Simulation summary

## orthorhombic RuSiSe (Pmn21, #31)
DD-r2SCANH with spin-orbit coupling results
excess of the least direct gap over the band gap by DD-r2SCANH: 0.26 eV

## rhombohedral Ta3Si2N6 (R-3m, #166)
r2SCAN+D4 results
volume: 10.5 Å³/atom

## K2Li2Ba4Ag4Po3Te9 (Pmm2), wavelength: 633, thickness: 10
DFT-r2SCAN results
contrast of the reflectance between polarisations at 633 nm: 39 points
redness a* less yellowness b*: 37

## orthorhombic BeSiO3 (Aem2, #39)
DFT-r2SCAN results
volume: 10.5 Å³/atom

## Ba3Cu3Ge20 (Pm-3n)
r2SCAN+rVV10 results
volume: 22.6 Å³/atom

## CsLiCu2Se3 (P42/mmc)
DFT-r2SCAN results
density: 5.09 g/cm³
energy above competing phases: 56 meV/atom
cohesive energy: 3.25 eV/atom
states at Fermi level: 0.66 per eV per atom

## HgIn4P5 (I-4), gap: HSE06
an index that was given by hand results
remark: with an index that was given by hand
mask's difference in best focus between two pitches: 6.4 nm
thickness for an optical density of 3 at 193 nm: 50 nm
contrast of the mask's dense lines: 95.0 %
film's refractive index n at 193 nm: 1.85
film's extinction coefficient k at 193 nm: 2.13

## tetragonal Fe2VAl (I-4m2, #119)
DFT-r2SCAN results
volume: 12.9 Å³/atom

## trigonal MgHf2CoNi2Sb3 (P3m1, #156), gap: own, wavelength: 365, period: 100, width: 30, height: 150
r2SCAN, with independent particles results
film's refractive index n at 365 nm: 3.65
film's extinction coefficient k at 365 nm: 2.47

## monoclinic Si3As4O12 (C2, #5)
r2SCAN+rVV10 results
density: 3.49 g/cm³
energy above competing phases: 40 meV/atom

## cubic Ac4Si3 (I-43d, #220)
DFT-HSE06 results
net magnetic moment: 0.00 μB/atom

## hexagonal YVB4 (P6/mmm, #191)
DFT-r2SCAN results
net magnetic moment: 0.00 μB/atom

## trigonal W4ReN3 (P3m1, #156)
DFT-r2SCAN results
formation energy: -0.27 eV/atom

## monoclinic WO3 (Cc, #9)
PBE0 results
formation energy: -2.11 eV/atom
measured: WO3 (yellow, P21/c): formation enthalpy -840 kJ/mol (298 K)

## LuCu6Ta7O22 (C2), temperature: 300
DFT-HSE06 results
mean lattice thermal conductivity with one isotope of each element at 300 K by the Boltzmann equation in HSE06: 1.69 W/(m K)
share of the heat-carrying phonons' scattering that is by four-phonon collisions at 300 K by the Boltzmann equation in HSE06: 13.7 %
free path beyond which half of the heat is carried at 300 K by the Boltzmann equation in HSE06: 15.3 nm

## monoclinic Mn2TiO6 (Cm, #8)
r2SCAN+U results
formation energy: -2.30 eV/atom